Simulation summary

breaking of the Si-C linkage in Si(OH)F$_2$-CH$_2$SiH$_3$ (model of SiC or SiCO) by two HF molecules, aqueous, associative mechanism, 3 additional explicit waters, preformed etchant complex at 1 mol/L by PBE0-D3(BJ)/SMD//B3LYP-D4 (remark: this method missed its lab check; the change with temperature is unreliable; B3LYP-D4 and ωB97M-V disagree, so the saddle may be misplaced) → log10 of the per-bond transition state theory rate in s⁻¹ at 80 °C with 1 M preformed etchant complex -9.9
reaction of Si(OH)F$_2$-OH with HF and H$_3$PO$_4$ in water that cleaves its Si-O bond, associative mechanism, 3 additional explicit waters, preformed etchant complex at 1 mol/L by LC-ωPBE-D3(BJ)/SMD//B3LYP-D4 (remark: this method missed its lab check; the change with temperature is unreliable) → log10 of the per-bond transition state theory rate in s⁻¹ at 80 °C with 1 M preformed etchant complex 5.9, log10 of the per-bond transition state theory rate in s⁻¹ at 160 °C with 1 M preformed etchant complex 5.3
breaking of the silicon–silicon bond in Si(SiH$_3$)$_3$-SiH$_3$ (a molecular model of silicon) by the F⁻ anion with the NH$_4$⁺ cation in water, 1 M pre-complexed etchant, +3 explicit H2O, direct reaction, no adduct formed by r2SCAN-D4/SMD//B3LYP-D4 (remark: this method missed its lab check; the change with temperature is unreliable) → log10 of the per-bond transition state theory rate in s⁻¹ at 80 °C with 1 M preformed etchant complex -9.5
aqueous H$_2$O$_2$/HF oxidation of the Si-H bond, with SiH$_2$(SiH$_3$)-H as a cluster model of silicon, microsolvated by 3 additional waters, 1 M etchant with its components preassociated, oxidation via a stepwise route by r2SCAN-D4/SMD//B3LYP-D4 (remark: this method missed its lab check; the change with temperature is unreliable) → log10 of the per-bond transition state theory rate in s⁻¹ at 80 °C with 1 M preformed etchant complex -3.8
Si-O bond breaking by OH⁻(aq) in SiO$_2$ modeled as a Si(OSiH$_3$)(OH)$_2$-OSiH$_3$ cluster, with 6 extra explicit water molecules and 1 M etchant, via an associative route by ωB97M-V/C-PCM//B3LYP-D4 (remark: this method missed its lab check; the change with temperature is unreliable) → log10(k$_{Eyring}$/s⁻¹) per bond at 80 °C with 1 mol/L etchant 3.3
H$_3$PO$_4$ attack on a Ge(OH)$_3$-OGe(OH)$_3$ cluster representing GeO$_2$ with Ge–O bond rupture in aqueous medium, with 4 extra explicit water molecules and 1 M etchant, via an associative route by r2SCAN-D4/SMD//B3LYP-D4 (remark: this method missed its lab check; the change with temperature is unreliable) → log10(k$_{Eyring}$/s⁻¹) per bond at 80 °C with 1 mol/L etchant 7.8, log10(k$_{Eyring}$/s⁻¹) per bond at 160 °C with 1 mol/L etchant 6.3
HF attack on a SiF$_3$-OSi(OH)$_3$ cluster representing SiO$_2$ with Si–O bond rupture in aqueous medium, with 6 extra explicit water molecules and 1 M etchant, via an associative route by ωB97M-V/C-PCM//B3LYP-D4 (remark: this method missed its lab check; the change with temperature is unreliable) → log10(k$_{Eyring}$/s⁻¹) per bond at 80 °C with 1 mol/L etchant 5.6
reaction of the SiGe model cluster SiH(OH)$_2$-GeH$_3$ with HF$_2$⁻ and NH$_4$⁺ in water that breaks the Si–Ge bond, associative mechanism, 3 additional explicit waters, preformed etchant complex at 1 mol/L by PBE0-D3(BJ)/SMD//B3LYP-D4 (remark: this method missed its lab check; the change with temperature is unreliable; ωB97M-V's barriers for Ge and SiGe are far above those from measured etch rates) → log10 of the per-bond transition state theory rate in s⁻¹ at 80 °C with 1 M preformed etchant complex 3.5
Si–H bond scission by NH$_2$O⁻(aq) in the SiGe model cluster SiH(GeH$_3$)$_2$–H, with 3 extra explicit water molecules and 1 M etchant, via an associative route by ωB97M-V/C-PCM//B3LYP-D4 (remark: this method missed its lab check; the change with temperature is unreliable) → log10(k$_{Eyring}$/s⁻¹) per bond at 80 °C with 1 mol/L etchant 1.4
two-HF aqueous cleavage of the Si-O bond in the SiO_xN_y model cluster Si(NH$_2$)(OH)$_2$-OSiH$_3$, associative mechanism, 3 additional explicit waters, preformed etchant complex at 1 mol/L by PBE0-D3(BJ)/SMD//B3LYP-D4 (remark: this method missed its lab check; the change with temperature is unreliable; probably overstates the barrier, as another protonated group would leave first) → log10 of the per-bond transition state theory rate in s⁻¹ at 80 °C with 1 M preformed etchant complex 5.6
H$_3$O⁺-assisted cleavage of the Ga–N bond by HF in water for the Ga(OH)$_2$(H$_2$O)-NHGa(OH)$_2$(H$_2$O) cluster model of GaN, via initial addition of the incoming ligand to the metal, 1 M etchant as a preformed complex, 3 added explicit waters by ωB97M-V/C-PCM//B3LYP-D4 (remark: this method missed its lab check; the change with temperature is unreliable; rough, as its top isn't a saddle; the metal has fewer neighbors than in many solids, so may react far more easily than its film; the metal may hold too few waters; ωB97M-V's barriers on metals are below measured ones; forms with a further bridge, which can be much lower, were left out) → log10 of the per-bond transition state theory rate in s⁻¹ at 80 °C with 1 M preformed etchant complex 3.6
neutral aqueous hydrolysis of Si(OH)$_3$-F at the Si–F bond, without additional explicit water molecules, etchant 1 mol L⁻¹, associative route by PBE0-D3(BJ)/SMD//B3LYP-D4 (remark: this method missed its lab check; the change with temperature is unreliable) → log10 of the Eyring rate constant per bond (s⁻¹) in pure water at 80 °C -7.3, log10 of the Eyring rate constant per bond (s⁻¹) in pure water at 160 °C -4.6
the aqueous oxidation of the Ge-H bond of GeH2(SiH3)-H (a cluster model of SiGe) by H2O2 with HCl, 3 further explicit waters, etchant at 1 mol/L, its parts already together, one-step oxidation by PBE0-D3(BJ)/SMD//B3LYP-D4 (remark: this method missed its lab check; the change with temperature is unreliable; B3LYP-D4 and ωB97M-V disagree, so the saddle may be misplaced; ωB97M-V's barriers for Ge and SiGe are far above those from measured etch rates) → log10 of the per-bond transition state theory rate in s⁻¹ at 80 °C with 1 M preformed etchant complex -4.0
the aqueous oxidation of the Ge-Si bond of GeH(SiH3)(OH)-SiH3 (a cluster model of SiGe) by peracetic acid with HF, 3 further explicit waters, etchant at 1 mol/L, its parts already together, multistep oxidation by LC-ωPBE-D3(BJ)/SMD//B3LYP-D4 (remark: this method missed its lab check; the change with temperature is unreliable; ωB97M-V's barriers for Ge and SiGe are far above those from measured etch rates) → log10 of the per-bond transition state theory rate in s⁻¹ at 80 °C with 1 M preformed etchant complex -3.5
the aqueous cleavage of the Si-O bond of Si(OH)2-O in the ring Si(OH)2O(SiH2O)3 (a cluster model of SiO2) by HO2⁻ (keeping its O-O bond), 3 further explicit waters, etchant at 1 mol/L, associative path by ωB97M-V/C-PCM//B3LYP-D4 (remark: this method missed its lab check; the change with temperature is unreliable) → log10(k$_{Eyring}$/s⁻¹) per bond at 80 °C with 1 mol/L etchant 4.2
the aqueous oxidation of the Si-Si bond of SiF3-SiH3 (a cluster model of silicon) by H2SO5, 3 further explicit waters, etchant at 1 mol/L, its parts already together, multistep oxidation by LC-ωPBE-D3(BJ)/SMD//B3LYP-D4 (remark: this method missed its lab check; the change with temperature is unreliable) → log10 of the per-bond transition state theory rate in s⁻¹ at 80 °C with 1 M preformed etchant complex -1.6, log10 of the per-bond transition state theory rate in s⁻¹ at 130 °C with 1 M preformed etchant complex -1.0